{"compound": "Pt-Pd-Zn compound Pt4PdZn5", "space_group": "P4/mmm, No. 123", "system": "(110) surface plane, 8.0 Å film", "method": "r2SCAN+SOC", "remark": "doubtful", "mean density of states in a window of roughly ±0.2 eV centred on E_F [states/eV per atom]": 0.421}
{"compound": "Au5Ag4", "space_group": "I4/mmm", "system": "(100) surface, 17.3 Å film", "method": "HSE12s", "remark": "doubtful", "mean density of states in a window of roughly ±0.2 eV centred on E_F [states/eV per atom]": 0.296}
{"compound": "Y-Ir-Ga compound YIr4Ga6", "space_group": "I-42m, No. 121", "system": "(001) surface plane, 4.6 Å film", "method": "HSE06", "mean density of states in a window of roughly ±0.2 eV centred on E_F [states/eV per atom]": 0.515}
{"compound": "Mn-Fe-Al compound MnFeAl", "space_group": "I4mm, No. 107", "system": "(110) surface plane, 9.4 Å film", "method": "HSE06", "mean density of states in a window of roughly ±0.2 eV centred on E_F [states/eV per atom]": 0.242, "near-E_F spin polarization [%]": 27.47, "highest spin moment of any atom [Bohr magnetons]": 3.598}
{"compound": "LaY2In", "space_group": "I-4m2", "system": "(100) surface, 9.5 Å film", "method": "rMS-RPBEl", "mean density of states in a window of roughly ±0.2 eV centred on E_F [states/eV per atom]": 1.407}
{"compound": "Y3IrPd2Al3", "space_group": "P-62m", "system": "(10-10) surface, 18.1 Å film", "method": "HSE06", "mean density of states in a window of roughly ±0.2 eV centred on E_F [states/eV per atom]": 0.487}
{"compound": "Mg3In2Ga", "space_group": "Cmmm", "system": "(010) surface, 13.6 Å film", "method": "HSEsol", "remark": "doubtful", "mean density of states in a window of roughly ±0.2 eV centred on E_F [states/eV per atom]": 0.327}
{"compound": "Hg-Sn-Bi compound HgSnBi2", "space_group": "Fm-3m, No. 225", "method": "PBEsol", "remark": "doubtful", "mean density of states in a window of roughly ±0.2 eV centred on E_F [states/eV per atom]": 0.644, "avg. Fermi velocity v_F [10⁵ m/s]": 8.360}
{"compound": "Ru-Ir compound RuIr3", "space_group": "Pm-3m, No. 221", "method": "r2SCAN+SOC", "mean density of states in a window of roughly ±0.2 eV centred on E_F [states/eV per atom]": 0.921, "avg. Fermi velocity v_F [10⁵ m/s]": 6.463}
{"compound": "ZrTiN", "space_group": "C2/m", "system": "(010) surface, 9.5 Å film", "method": "r2SCAN+rVV10", "mean density of states in a window of roughly ±0.2 eV centred on E_F [states/eV per atom]": 0.821}
{"compound": "Zr3C2N", "system": "(10-10) thin film, about 8 Å thick ({211} on the underlying cubic axes), with O for the outermost C", "method": "PBEsol", "mean density of states in a window of roughly ±0.2 eV centred on E_F [states/eV per atom]": 0.480}
{"compound": "Nb2CoAl3", "space_group": "P63/mmc", "system": "(10-10) surface, 4.4 Å film", "method": "r2SCAN", "mean density of states in a window of roughly ±0.2 eV centred on E_F [states/eV per atom]": 0.616, "near-E_F spin polarization [%]": 11.90, "highest spin moment of any atom [Bohr magnetons]": 0.944}